When ZrNbN2 in Amm2 is calculated with GGA-PBE (remark: doubtful: it includes the strain energy of another functional's geometry), the energy relative to the Pmma order is -14.11 meV/atom.